compound & space group & case & method & remark & result \\
\hline
ScGe2 & Cmcm & - & DFT-HSE06 & not checked against measurements & ballistic conductance per unit area across the (111) plane 0.626 ×10¹⁵ S/m²; ballistic conductance per area, mean over all planes 0.585 ×10¹⁵ S/m² \\
W & No. 229 & iodine interstitial migration, P_HI = P_H2 = 1 bar, hypothetical dilute solution with compound formation suppressed & PBEsol + harmonic transition-state theory on rescaled r2SCAN geometries and vibrations & not checked against measurements; the small cell strains the interstitial, raising its energy; the small cell strains the saddle, raising its energy & log₁₀[Φ/(atoms m⁻¹ s⁻¹)] at 100 °C -176.6; log₁₀[Φ/(atoms m⁻¹ s⁻¹)] at 400 °C -90.6; log₁₀[Φ/(atoms m⁻¹ s⁻¹)] at 800 °C -50.6 \\
wurtzite AlN doped with 25% In on the cation sites, with the dopants aligned in continuous columns along the c axis & - & fully relaxed Al36In12N48 supercell & DFT-HSE06 & this method missed its lab check & calculated energy gap (counting any defect levels) 3.61 eV \\
(111) surface of gold carrying 5.2 Cl per nm² on the terrace & - & etch step *AuCl2 + *Cl → AuCl3(g) (the Au is an adatom, and takes Cl from the terrace), surface unit cell of 1.16 nm² & r2SCAN+rVV10 & the saddle may be that of another motion & qTS(Cl) of the reacting atom (Bader) -0.44 e \\
H interstitial near the SiO2/Si(001) interface (model 2) & - & depth 0.1 Å in Si (interface 2), bonded to 2 Si in charge state +1 and to 1 Si in charge state -1 & HISS & one site in one model; one charge is only metastable; the same calculation in HSE06 missed its lab check & Fermi energy relative to the Si VBM at which charge states 0 and -1 are equally stable 1.55 eV \\
layered hexagonal (held flat) GaN with Ge on 6.25% of the cation sites and compensating vacancies on 2.08% of the cation sites & - & stress-free, one quasi-random Ga44Ge3N48 cell & r2SCAN+rVV10 & - & Bader charge of Ga (average) 1.71 e; Bader charge of Ge (average) 2.12 e; Bader charge of N (average) -1.70 e \\
AlN & No. 186 & ordered Ga-for-Al substitution (1 per 8 Al sites), wurtzite phase, neutral Al7GaN8 cell with P3m1 symmetry, under uniaxial tensile stress in the [0001] direction & DFT-PBEsol & - & true tensile stress σ at ε = 15% 39.8 GPa; true tensile stress σ at ε = 17.5% 38.8 GPa \\
a-SiO2 with a surface OH coverage of 4.1 per nm² & - & bis(2,4-dimethylpentadienyl)ruthenium adsorbed, 1.45 nm² surface unit cell & transition-state theory on HSE06-D3(BJ)//r2SCAN+rVV10 & not checked against measurements; one patch of a glass that a learned potential made; the slab has a lower form & Arrhenius activation energy of molecular desorption at 250 °C 1.24 eV; log10 of the molecular desorption rate constant in s⁻¹ at 150 °C 3.2; log10 of the molecular desorption rate constant in s⁻¹ at 250 °C 6.0; log10 of the molecular desorption rate constant in s⁻¹ at 350 °C 7.9; log10 of the molecular desorption rate constant in s⁻¹ at 450 °C 9.3 \\
surface reaction CH3CH(CH3)NC(CH3)NC(CH)CH3_ads → CH3CH(CH3)NCCH3_ads + CH3C(CH)N_ads at the Al/Ni-terminated (110) surface of NiAl & - & - & harmonic transition-state theory on r2SCAN+rVV10//rev-vdW-DF2 & the same calculation in rev-vdW-DF2 missed its lab check on barriers & decadic logarithm of the forward rate coefficient in s⁻¹ at 200 °C 2.7; decadic logarithm of the forward rate coefficient in s⁻¹ at 300 °C 4.5; decadic logarithm of the forward rate coefficient in s⁻¹ at 400 °C 5.8; log10 of the site-normalized backward rate constant in s⁻¹ at unit coverages, 300 °C 4.4 \\
gaseous Mn(CO)2⁻ & - & triplet, anion of: dicarbonylmanganese & ωB97M-V//ωB97X-D3(BJ) & the quintet is spin-contaminated, so the true gap may differ much; a ground state's spin is unsure; spin-contaminated & electronic spin-state splitting E_quintet − E_triplet -0.03 eV \\
surface reaction AlH2(CH3)_ads → AlH2_ads + CH3_ads on Al3Ta(110), Al termination & - & - & harmonic transition-state theory on r2SCAN+rVV10//rev-vdW-DF2 & the same calculation in rev-vdW-DF2 missed its lab check on barriers & decadic logarithm of the forward rate coefficient in s⁻¹ at 200 °C 2.9; decadic logarithm of the forward rate coefficient in s⁻¹ at 300 °C 4.7; decadic logarithm of the forward rate coefficient in s⁻¹ at 400 °C 5.9; log10 of the site-normalized backward rate constant in s⁻¹ at unit coverages, 300 °C 11.7; log10 of the reactive sticking probability at 300 °C 0.0 \\
amorphous multicomponent oxide with In, Ga and Zn cations in a mole ratio of 1:1:2 & - & O atom (bonded to 3 In; 3.86 Å from the defect) at interstitial H (charge +1; as a hydroxyl; nearest metals Zn at 2.3 Å, In at 2.5 Å, Zn at 2.6 Å, In at 2.7 Å and Zn at 3.2 Å) & LAK on r2SCAN geometries & such values missed their lab check; a learned potential made the glass & ¹⁷O quadrupole coupling constant (C_Q) 4.96 MHz \\
the D022 Al3Nb(112) / 7.3 F atoms per nm² / D022 Al3Nb(112) junction & - & listed from the bottom up, close-packed rows parallel, the two leads aligned & RPBE & the same calculation in r2SCAN missed its lab check; an idealized interface; the parted faces rebuild; a lower structure may exist & smallest work of separation among the possible fracture planes 0.95 J m-2 \\
H_i near the interfaces of the ZrO2/SiO2/Si(001) stack & - & 1.0 Å into the Si from interface 1, the upper (001) face of Si against SiO2, bonded to 2 Si at charge +1, bonded to 1 Zr at charge -1 & DFT-HSE06 & one site in one model; its depth differs with its charge & total spin magnetisation in charge state -1 0.00 μ_B; nearest-neighbour distance of the H atom (H–Zr), q = -1 1.834 Å; intrinsic atomic orbital (IAO) partial charge of H in charge state -1 -0.27 e \\
amorphous multicomponent oxide with In, Ga and Zn cations in a mole ratio of 2:2:1 & - & O atom (of a hydroxyl; neighbours Ga at 1.99 Å (which has 4 O), In at 2.24 Å (6 O), In at 2.25 Å (6 O); H at 0.988 Å; 0.99 Å from the defect) at interstitial H (charge +1; as a hydroxyl; nearest metals In at 2.6 Å, Ga at 2.6 Å, In at 2.7 Å, Ga at 2.7 Å and Ga at 3.0 Å) & DFT-r2SCAN & such values missed their lab check; a learned potential made the glass & ¹⁷O quadrupole coupling constant (C_Q) -5.20 MHz; η (EFG) 0.28 \\
added Zn atom in a-AlN & - & q = 0, mean over supercells & DD-PBE0 on r2SCAN geometries & not checked against measurements; a learned potential made the glass; a lower path may be missing & migration barrier over 10 Å from the lowest-energy site 2.94 eV \\
isolated Na⁰–Na⁰ atom pair & - & ΔE = E_pair − ΣE_atom, lowest electronic state identified & scalar-relativistic r2SCAN & not checked against measurements & potential energy of interaction with the atoms 1.4 Å apart 5.830 eV; potential energy of interaction with the atoms 1.5 Å apart 3.995 eV; potential energy of interaction with the atoms 1.6 Å apart 2.799 eV; potential energy of interaction with the atoms 1.8 Å apart 1.407 eV; potential energy of interaction with the atoms 2 Å apart 0.635 eV; potential energy of interaction with the atoms 2.2 Å apart 0.145 eV \\
MoO2Cl2/SiH2Cl2 thermal ALD of Mo3Si (MoO2Cl2 dosed first) on Si-terminated Mo3Si(110) & - & doses: 10 Pa for 2 s then 100 Pa for 10 s, with 5 s purges & a mean-field microkinetic model on rev-vdW-DF2 (worse than guessing on published processes) & this model missed its lab check; some by-products' volatility is assumed; saturation is unsure, as dense layers rebuild the surface; no growth of Mo3Si, with solid SiO2 favoured; that may be false, as this functional puts deposition too far uphill; not yet steady & net GPC (Mo, 100 °C) 0.00 atoms/nm²; net GPC (Si, 100 °C) 0.00 atoms/nm² \\
gas-phase ion-pair formation e⁻ + dmamp → CH2NMe2⁻ + Me2CO⁺ + e⁻ & - & parent molecule: 1-dimethylamino-2-methyl-2-propoxyl radical & ωB97M-V//ωB97X-D3(BJ) & not checked against measurements & reaction threshold energy from thermochemistry at 0 K 9.58 eV \\
single N atom adsorbed on clean TiN(100) & - & - & transition-state theory on r2SCAN+rVV10 & this method missed its lab check on barriers; the program warned about an electronic state; the prefactor is assumed, and may be tenfold off & jump rate per path along the easiest diffusion direction at 25 °C 37 s⁻¹; jump rate per path along the easiest diffusion direction at 100 °C 8400 s⁻¹; jump rate per path along the easiest diffusion direction at 250 °C 4.4e+06 s⁻¹; jump rate per path along the easiest diffusion direction at 400 °C 1.5e+08 s⁻¹ \\
GaN & No. 186 & growth-type intrinsic stacking fault (I1) on (0001), n = 2×10²⁰ cm⁻³ & HSE06 on r2SCAN geometries & not checked against measurements & fault energy per unit area 32.3 mJ/m² \\
the gas-phase reaction ZnCl2 + HF → ZnFCl + HCl & - & - & PBE0-D3(BJ) & not checked against measurements; the saddle lies below the separated products; the barrier from the reactants' complex may be much higher & apparent enthalpy barrier of the single step at 298 K, relative to infinitely separated reactants 31.5 kJ/mol; single-step activation entropy from isolated reactants at T = 298 K, p = 1 bar -117 J/(mol K) \\
Pca2₁ HfO2 with 6.25% Ce on the cation sites & - & film orientation (001), +1% biaxial strain, Hf30Ce2O64 simulation cell, one quasi-random structure & DFT (LDA) & not checked against measurements & tr(ε^S)/3 (static, relative) 23.3; κ along the surface normal of the film (static, fixed strain) 23.2; mean optical dielectric constant 5.34; εa at fixed strain (static, long axis) 20.8; static dielectric constant along b at fixed strain 25.9; εcc(0) at fixed strain, c being the polar axis 23.2 \\
single aluminum atom adsorbed on the Al/Cu-terminated (20-1) facet of C2/m-structured CuAl & - & ideal cut, cell with β = 125° & PBEsol + transition-state theory with r2SCAN vibrations & the same calculation in r2SCAN missed its lab check on pure metals' adatoms; another, rearranged cut of this plane is lower; this ideal face wouldn't be stable in equilibrium & log10 of the surface-defect hopping diffusivity in cm²/s at 300 °C, parallel to [0-10] -7.9 \\